{"compound": "Nb4MnGaSi2", "space_group": "I4/mcm", "method": "r²SCAN", "calculated VBM–CBM gap [eV]": 0.0}
{"compound": "Na2Mg3W5N10", "space_group": "R3m", "system": "(0001)-oriented surface", "method": "the study of adsorption in HSE06 (starting from r²SCAN's structures)", "remark": "on one of two sides that nearly tie", "H adsorption energy (HSE06) [eV]": -1.63, "difference in adsorption energies (H minus Cl) at the HSE06 level [eV]": -0.24}